DFT results

I2 Pb1 (Fm-3m); DFT-r2SCAN; modulus of rigidity (G) 7 GPa; E 19 GPa; vs experiment: I2 Pb1 (CdI2 type, P-3m1): shear modulus 6.59 GPa (298 K, Hill average from single-crystal constants, Brillouin scattering)
Ca1 Co2 Mg1 N2 (P-4m2); DFT-r2SCAN; volume per atom 13 A^3/atom